First-principles data

r2SCAN run on amorphous Ga-Zn oxide (Ga:Zn = 1:1), Ga atom (bonded to 4 O; 3.65 Å from the defect) at interstitial H (charge +1; as a hydroxyl; nearest metals Zn at 2.3 Å, Zn at 2.4 Å, Zn at 2.4 Å, Zn at 2.6 Å and Ga at 3.6 Å) (remark: not checked against measurements; a learned potential made the glass; without the cell's charged background, about 0.2 eV higher per unit of positive charge; with the core hole its sign may differ) finished: initial-state contribution to the Ga 1s binding energy shift from the average over Ga atoms in the defect-free film = -0.03 eV, initial-state Ga 1s core-level shift (CLS) from the same atom's binding energy in the pristine structure = -0.06 eV